DFT results

| formula | space group | case | theory | remark | formation energy [eV] |
|---|---|---|---|---|---|
| ScHf3Al12 | P4mm | neutral Sc-on-Hf antisite (site 2 of 3), 32-atom cell, from the pure elements | DFT (r2SCAN) | doubtful: it includes the strain energy of another functional's geometry | -0.17 |